AsSe$_{2}$ in C2 by an optimally tuned hybrid with spin-orbit coupling -> calculated band gap 1.80 eV
cristobalite-type boron arsenate by HSE06 -> calculated band gap 6.96 eV
Ir$_{6}$CrSc$_{17}$O$_{36}$ in P1 by r2SCAN -> calculated band gap 2.01 eV
In3GaSb4 in P-43m by HSE06 (remark: without spin-orbit coupling) -> calculated band gap 0.31 eV